Computed values

We ran r²SCAN on Te substituting for Se (Te_{Se}) (2-fold site) in a sheet of SnWS2Se2 (8.33% Te) (remark: doubtful) and found that its vacuum work function is 5.83 eV.